1. TiWB2 [#38], neutral titanium on the tungsten site (TiW), 28-atom supercell: r2SCAN average DOS within approximately ±0.4 eV of the Fermi level 0.218 states/eV per atom
2. Ag9Al2Sn [#123], nickel at the aluminum position (NiAl), 1 out of 4: PBEsol average DOS within approximately ±0.4 eV of the Fermi level 0.357 states/eV per atom
3. Ta4AlSi [I422], W substituting for Ta, 1 in 16: HSE06 average DOS within approximately ±0.4 eV of the Fermi level 0.460 states/eV per atom
4. Au7In6Sb2 [#164]: r2SCAN average DOS within approximately ±0.4 eV of the Fermi level 0.375 states/eV per atom